{"compound": "reaction NiCp(NO)* → Ni(NO)* + (Cp)* on Al-terminated NiAl(100)", "method": "r2SCAN+rVV10//rev-vdW-DF2", "remark": "the same calculation in rev-vdW-DF2 missed its lab check; an adsorbate's ring lies on the surface, and has nearly left its metal; it probably has a faster way to split; no saddle, and the path may rise further", "energy barrier of the proposed pathway from the adsorbed reactant [eV]": 0.43}
{"compound": "Ru/o-HfO2/Ru stack in short circuit ((111)-oriented Pca2_1 film, (0001)-oriented metal)", "system": "6 cation planes thick, hcp Ru strained to fit the film, abrupt single-domain model, polarization counted from cubic fluorite, with 1 O added for each outermost cation at its top interface", "method": "LDA on r2SCAN+rVV10 geometries", "remark": "not checked against measurements", "ΦBn(P↑) − ΦBn(P↓), averaged over both interfaces [eV]": -0.04, "energy difference between the two polarisation directions (upward minus downward) [J m-2]": -0.49}
{"compound": "amorphous Ga-Zn-O with Ga:Zn = 1:2", "system": "Zn atom (bonded to 4 O; 3.29 Å from the defect) at an O vacancy (charge 0; the missing O was bonded to 4 Zn; nearest metals Zn at 1.5 Å, Zn at 1.6 Å, Zn at 1.9 Å, Zn at 2.2 Å and Zn at 3.1 Å)", "method": "LAK on r2SCAN geometries", "remark": "such values missed their lab check; a learned potential made the glass; the sign means little, as η is near 1", "⁶⁷Zn NMR quadrupolar coupling parameter C_Q [MHz]": 25.6}
{"compound": "oxygen vacancy (V_O) close to the interface between amorphous HfO2 and amorphous SiO2 (model 2)", "system": "1.0 Å into the amorphous HfO2 from interface 1, total charge 0, reaction: the O vacancy + H2 → 2 H on its cations", "method": "r2SCAN + harmonic transition-state theory", "remark": "one path at one site in one model; the H2 is bound to the site; only H's modes are counted; no tunnelling; not checked against measurements", "H/D KIE for the reverse step at 125 °C": 1.0, "H/D KIE for the reverse step at 400 °C": 1.2}
{"compound": "cubic lanthanum oxide", "space_group": "Ia-3", "system": "Ag interstitial defect", "method": "r2SCAN with HSE06 band edges", "remark": "a further charge may be stable; a lower state may be missing; the carriers may be the host's own", "most positive stable charge state [e]": 3, "minimum stable charge state [e]": -1}
{"compound": "α-cristobalite SiO2(101) with 4.9 F per nm²", "system": "Zr atom (in C9H17N2Zr; bonded to 2 N and 5 C, and to F of the surface) of reacted ZrCp(NMe2)3 (split into C9H17FN2Zr (with F from the slab, with no bond to the surface) and C2H6N (on Si)), coverage 0.61 per nm²", "method": "HSE06 ΔSCF on r2SCAN+rVV10 geometries", "remark": "its lab check passed, but had no case like this; its calibration, in a metal, may not carry over; other products may be lower; less sure for a transition metal in a compound", "Zr 3d5/2 core-level binding energy (CLBE, from the surface's pre-adsorption vacuum level, aligned to one measured peak) [eV]": 186.40}
{"compound": "baddeleyite-type hafnium oxide", "system": "Os dopant on a Hf site, charge -1, spin 1/2, about C1 symmetry, nucleus: Os with 6 O at 2.01 to 2.21 Å, part of the defect and with the most spin", "method": "HSE", "remark": "transition-metal guests' couplings missed their lab check; much of the isotropic part may be the PAW potential's error; the PAW potential made test molecules' isotropic parts too large; the orbital term is left out, and may be large; the isotropic part lacks core polarization; in a test radical the isotropic part was over 25% off the all-electron value", "osmium-189 hyperfine tensor eigenvalue closest to zero [MHz]": -115, "principal ¹⁸⁹Os hyperfine coupling constant (second largest in magnitude) [MHz]": -256, "¹⁸⁹Os HFC tensor eigenvalue with the largest absolute value [MHz]": -387}
{"compound": "clean (100) facet of the cubic polymorph of TaN (distorted structure)", "system": "surface Ta atom (bonded to 5 N, and to Si of the adsorbate; 0.6 Å below the adsorbate-free surface's top heavy atom) beside intact adsorbed SiCl4, adsorbed at an areal density of 0.65/nm²", "method": "PBEsol ΔSCF on r2SCAN+rVV10 geometries", "remark": "its lab check passed, but had no case like this; the thin slab distorts; the surface is metastable, as it has a lower form; partly dissociated, with a bond stretched by over 18%; the slab is probably too thin, so it may be 0.4 eV off; at best metastable, as a reacted form is lower", "Ta 4f7/2 binding energy shift relative to the substrate peak [eV]": -0.20}
{"compound": "silicon-I", "system": "defect pair of a substitutional C impurity and a Co interstitial defect, ground-state configuration in each charge state", "method": "HSE", "remark": "the pair may not be bound", "ΔV_rel (q = +1, EF = EV) [Å^3]": -19.4, "relaxation volume of the defect with charge +1, electron chemical potential at the CBM [Å^3]": -22.2, "minimum dE_f/dε over defect orientations for biaxial tensile strain in the (001) plane, q = +1, EF at the VBM [meV/%]": 145, "upper bound over defect orientations of the formation energy change per unit tensile biaxial strain in the (001) plane, charge +1, Fermi level at VBM [meV/%]": 157, "strain sensitivity of the defect formation energy under [110] uniaxial tensile stress, signed minimum over orientations (q = +1, Fermi level at VBM) [meV/%]": 68, "maximum strain derivative of the defect formation energy over orientations, uniaxial tension along [110], charge state +1, Fermi level at the VBM [meV/%]": 74}
{"compound": "reaction Ru(tmm)(CO)3* → Ru(CO)3* + tmm* on Ru(10-15) precovered with 8.9 CO per nm²", "system": "1.69 nm² cell, tmm: trimethylenemethane", "method": "r2SCAN+rVV10//rev-vdW-DF2", "remark": "the same calculation in rev-vdW-DF2 missed its lab check on clean surfaces' barriers; an adsorbed state may be short-lived; the saddle has no imaginary mode on a rigid slab", "activation barrier relative to the adsorbed reactant [eV]": 0.84}
{"compound": "amorphous In-Ga-O with In:Ga = 1:2", "system": "O atom (neighbours Ga at 1.79 Å (which has 4 O), Ga at 1.97 Å (5 O), In at 2.11 Å (6 O)), melt-quench model no. 7, without defects", "method": "r²SCAN", "remark": "not checked against measurements; a learned potential made the glass", "O 1s XPS binding energy shift (initial-state approximation) referenced to the mean of all O sites in the defect-free film [eV]": -0.66}
{"compound": "zinc-blende GaAs", "space_group": "F-43m", "system": "Mn on Ga's site, charge 0, spin 2, about C3v symmetry, nucleus: Ga with 4 As at 2.44 to 2.46 Å, 4.01 Å from the atom with the most spin, mean of 3 alike", "method": "HSE", "net spin within the atom's Voronoi cell [electrons]": 0.008, "s-orbital spin population in the atom's PAW sphere [electrons]": 0.005, "p contribution to the site's PAW-sphere spin magnetisation [electrons]": 0.004, "d contribution to the site's PAW-sphere spin magnetisation [electrons]": -0.004}